compound; symmetry; system; functional; remark; result
hexagonal NbSi2 (niobium disilicide); P6_222; Bi diffusion via vacancies, Si-site species + V_Si pair, chemical-potential range cut off by elemental precipitation or spontaneous vacancies, stability against other compounds not imposed; RPBE on r²SCAN geometries; "the same calculation in r2SCAN missed its lab check; diffusion in real samples may be far faster"; "Ea for diffusion, equilibrium cv, Nb-rich 1.88 eV; Ea for diffusion, equilibrium cv, Si-rich 2.67 eV"
borophosphosilicate glass (BPSG) with 3 B and 2 P atoms per 14 Si atoms (Si28B6P4O75 cell); -; reaction P=O + H2 → P(H)-OH of one molecule with one P=O bond, selected typical bond: 1.45 Å, bonds from target P to O: 1.45, 1.57, 1.57 and 1.58 Å, coordination of the double-bond O: 1 P; r²SCAN+rVV10; the glass is a bond-switching model; "ZPVE contribution to the reactant-complex energy (w.r.t. the infinitely separated molecule and glass) 0.07 eV; zero-point correction to ETS, with the free gas and the empty glass as reference 0.10 eV; zero-point energy correction to the reaction energy (relative to the free gas and the empty glass) 0.33 eV"